crystal & case & theory & remark & magnitude of the difference between its faces' vacuum levels [eV] \\
\hline
freestanding (112)-oriented tetragonal HfO$_{2}$ (P42/nmc) thin film with a thickness of 8 cation layers & 1 O replaced with 1 NH per face per 36 Å² surface unit cell, indices based on a 3.6 × 3.6 × 5.2 Å unit cell & PBEsol on r2SCAN+rVV10 geometries & not checked against measurements; it may have no barrier to the lower form; sensitive to the arrangement of H; only metastable & 0.00 \\
vacuum-separated Hf$_{0.5}$Zr$_{0.5}$O$_{2}$ ($\bar{1}$11) slab containing 8 cation layers and constructed from the monoclinic structure (space group P21/c) & alternating Hf and Zr planes, 4 H$_{2}$O adsorbed per 44 Å² cell on each surface & PBEsol on r2SCAN+rVV10 geometries & not checked against measurements; some molecules are loosely bound and turn easily; sensitive to the arrangement of H & 0.03 \\
a free-standing (010) film of 6 cation layers cut from polar orthorhombic (Pca21) ZrO2 & polar axis c, with 2 × (O replaced by NH) on each face per 27 Å² cell & LDA on r2SCAN+rVV10 geometries & not checked against measurements; sensitive to the arrangement of H & 0.00 \\